First-principles data

ScTiIrNi (F-43m) was studied in r2SCAN meta-GGA, where its ΔHf equals -0.73 eV per atom.

Hf2Ti3VN6 (Pm) was studied in r2SCAN meta-GGA (remark: doubtful), where its density of states N(E) averaged over approximately EF ± 0.4 eV equals 0.396 states/eV per atom.